formula, symmetry, case, method, result, measured
Tc₃FeGa₄, "P4/mmm, no. 123", -, r²SCAN, mass density 9.37 g cm⁻³; E_compound − E_competing phases 211 meV atom⁻¹; cohesive energy of the solid 4.38 eV/atom; DOS at the Fermi level 0.64 per eV per atom, -
ordered AlSb₀.₁₂₅As₀.₈₇₅, "F4̄3m, no. 216", -, r²SCAN, mass density 3.78 g cm⁻³; E_compound − E_competing phases 20 meV atom⁻¹; cohesive energy of the solid 3.77 eV/atom, -
SrWN3, P21/c, -, r²SCAN, mass density 7.00 g cm⁻³; E_compound − E_competing phases 85 meV atom⁻¹; cohesive energy of the solid 5.62 eV/atom, -
Gd₄Zr₃O₁₂, "P1̄, no. 2", -, r²SCAN+rVV10, mass density 7.05 g cm⁻³; E_compound − E_competing phases -25 meV atom⁻¹; cohesive energy of the solid 7.46 eV/atom, -
Au2PbSb, P-6m2, -, r²SCAN, mass density 12.17 g cm⁻³; E_compound − E_competing phases 0 meV atom⁻¹; cohesive energy of the solid 3.10 eV/atom; DOS at the Fermi level 0.40 per eV per atom, -
Hf₂PbC MAX phase, -, -, r²SCAN+rVV10, mass density 13.48 g cm⁻³; E_compound − E_competing phases -39 meV atom⁻¹; cohesive energy of the solid 6.80 eV/atom; DOS at the Fermi level 0.37 per eV per atom, -
NaSbSe₂, "R3̄m, no. 166", -, r²SCAN+rVV10, mass density 4.95 g cm⁻³; E_compound − E_competing phases 24 meV atom⁻¹; cohesive energy of the solid 3.06 eV/atom, "NaSbSe2 (β, NaCl type, high-temperature modification, Fm-3m): density = 4.68 g/cm³ (directly measured, not X-ray density)"
Ag₃InF₆, "P2₁/c, no. 14", -, r²SCAN, mass density 6.19 g cm⁻³; E_compound − E_competing phases 13 meV atom⁻¹; cohesive energy of the solid 3.44 eV/atom, -
PdP4F12, I-43m, -, r²SCAN+rVV10, mass density 2.91 g cm⁻³; E_compound − E_competing phases 13 meV atom⁻¹; cohesive energy of the solid 4.18 eV/atom, -
Ca₃GeN₃, "R3̄, no. 148", -, r²SCAN, mass density 3.45 g cm⁻³; E_compound − E_competing phases -2 meV atom⁻¹; cohesive energy of the solid 4.48 eV/atom, -
Zr2CuAl5, I4/mmm, -, r²SCAN, mass density 4.77 g cm⁻³; E_compound − E_competing phases 19 meV atom⁻¹; cohesive energy of the solid 4.66 eV/atom; DOS at the Fermi level 0.26 per eV per atom, -
Cu₂CdGeTe₃Se, "Cm, no. 8", -, r²SCAN+rVV10, mass density 5.99 g cm⁻³; E_compound − E_competing phases 24 meV atom⁻¹; cohesive energy of the solid 3.21 eV/atom, -
CsDyZnO₃, "Cmcm, no. 63", -, HSE06, mass density 6.19 g cm⁻³; E_compound − E_competing phases 24 meV atom⁻¹, -
Ba₄In₂Te₂Se₅, "Pnma, no. 62", -, r²SCAN+rVV10, mass density 4.72 g cm⁻³; E_compound − E_competing phases 194 meV atom⁻¹; cohesive energy of the solid 4.05 eV/atom, -
Li₄Co₂Si₃O₁₀, "C2/c, no. 15", -, r²SCAN+U, mass density 3.18 g cm⁻³; E_compound − E_competing phases 35 meV atom⁻¹, -
hexagonal close-packed Re, -, -, r²SCAN, mass density 21.04 g cm⁻³; cohesive energy of the solid 7.54 eV/atom; DOS at the Fermi level 0.713 per eV per atom, "density = 21 g/cm³ (hcp, 293 K), cohesive energy = 189 kcal/mol (298 K)"
YNiGa₄, "Cmcm, no. 63", -, r²SCAN, mass density 7.02 g cm⁻³; E_compound − E_competing phases 8 meV atom⁻¹; cohesive energy of the solid 3.92 eV/atom; DOS at the Fermi level 0.30 per eV per atom, -
SrIrIn₂, "Cmcm, no. 63", -, r²SCAN, mass density 8.72 g cm⁻³; E_compound − E_competing phases -25 meV atom⁻¹; cohesive energy of the solid 3.95 eV/atom; DOS at the Fermi level 0.48 per eV per atom, -
ScCd₃, "P6₃/mmc, no. 194", -, r²SCAN+rVV10, mass density 7.65 g cm⁻³; E_compound − E_competing phases -29 meV atom⁻¹; cohesive energy of the solid 2.30 eV/atom; DOS at the Fermi level 0.55 per eV per atom, -
chalcopyrite MgGeAs₂, -, -, PBEsol, mass density 4.16 g cm⁻³; E_compound − E_competing phases 35 meV atom⁻¹, -
Zn₂As₂O₇, "C2/c, no. 15", -, r²SCAN+rVV10, mass density 4.92 g cm⁻³; E_compound − E_competing phases 11 meV atom⁻¹; cohesive energy of the solid 4.20 eV/atom, -
Cu3Au-type TiZn₃, -, no spin, r²SCAN, mass density 6.95 g cm⁻³; cohesive energy of the solid 2.49 eV/atom; DOS at the Fermi level 0.745 per eV per atom, -
Zn₂VN₃, "Cmc2₁, no. 36", -, r²SCAN, mass density 5.39 g cm⁻³; E_compound − E_competing phases -126 meV atom⁻¹; cohesive energy of the solid 4.24 eV/atom, -
AgCuCdGeSe₄, "I4̄, no. 82", -, r²SCAN, mass density 5.66 g cm⁻³; E_compound − E_competing phases 7 meV atom⁻¹; cohesive energy of the solid 3.12 eV/atom, -
ordered MnFe₂Ge₀.₇₅Si₀.₂₅, "C2/m, no. 12", -, r²SCAN, mass density 8.16 g cm⁻³; E_compound − E_competing phases 143 meV atom⁻¹; DOS at the Fermi level 0.33 per eV per atom, -
NaRu₂Ga₂C, "P4/mmm, no. 123", -, r²SCAN, mass density 6.77 g cm⁻³; E_compound − E_competing phases 132 meV atom⁻¹; cohesive energy of the solid 4.58 eV/atom; DOS at the Fermi level 0.32 per eV per atom, -
β-Zn₂V₂O₇, "C2/m, no. 12", -, r²SCAN+U, mass density 4.30 g cm⁻³; E_compound − E_competing phases 22 meV atom⁻¹, -
PrRhI, "P3̄m1, no. 164", -, r²SCAN+rVV10, mass density 6.67 g cm⁻³; E_compound − E_competing phases -14 meV atom⁻¹; DOS at the Fermi level 0.13 per eV per atom, -
ordered Mg₀.₉₃₇₅Zn₀.₀₆₂₅Nb₂O₆, "C2, no. 5", -, r²SCAN, mass density 5.02 g cm⁻³; E_compound − E_competing phases 0 meV atom⁻¹; cohesive energy of the solid 6.48 eV/atom, -
Zr₇SnV₁₆O₅₆, "R3̄, no. 148", -, r²SCAN, mass density 2.94 g cm⁻³; E_compound − E_competing phases 0 meV atom⁻¹; cohesive energy of the solid 6.28 eV/atom, -
Ag₂HgSiSe₄, "Pmn2₁, no. 31", -, r²SCAN+rVV10, mass density 6.24 g cm⁻³; E_compound − E_competing phases 18 meV atom⁻¹; cohesive energy of the solid 3.14 eV/atom, -
Mg2Ta2O7, P21/c, -, r²SCAN, mass density 6.38 g cm⁻³; E_compound − E_competing phases 113 meV atom⁻¹; cohesive energy of the solid 6.57 eV/atom, -